Cd2Zn3STe4 (R3m, rhombohedral), (11-20) facet, 4.3 Å thin film by hybrid DFT (HSE06) -> conduction band minimum below the vacuum level 2.96 eV
ScAlO3 (P21/m, monoclinic), (0 1 0) facet, 11.3 Å thin film by DFT-PBEsol -> conduction band minimum below the vacuum level 1.76 eV